{"compound": "orthorhombic F6Fe2K", "space_group": "Imma, No. 74", "method": "r²SCAN+U", "mass density [g/cc]": 3.16, "energy relative to competing phases [meV/atom]": 35}
{"compound": "cubic Fe3O4", "method": "DFT-r2SCAN", "mass density [g/cc]": 5.27, "energy relative to competing phases [meV/atom]": -31, "cohesive energy of the solid [eV per atom]": 5.26, "DOS at the Fermi level [per eV per atom]": 0.45, "measured": "density = 5.2 g/cm³ (inverse spinel), cohesive energy = 4.97 eV per atom (cubic, atomization enthalpy at 298 K, thermochemical cycle)"}
{"compound": "BaPtSi3", "space_group": "I4mm", "method": "DFT-r2SCAN", "mass density [g/cc]": 7.01, "energy relative to competing phases [meV/atom]": 14, "cohesive energy of the solid [eV per atom]": 4.99, "DOS at the Fermi level [per eV per atom]": 0.33}
{"compound": "tetragonal BeCuEuSi2", "space_group": "I-4m2, No. 119", "method": "DFT-PBE", "mass density [g/cc]": 5.85, "energy relative to competing phases [meV/atom]": -12, "cohesive energy of the solid [eV per atom]": 4.09, "DOS at the Fermi level [per eV per atom]": 0.52}